DFT results

Fe8Co4SnGe3 (P-43m) by AM05 (remark: doubtful: it includes the strain energy of another functional's geometry) => formation energy from the elements -0.1 eV atom⁻¹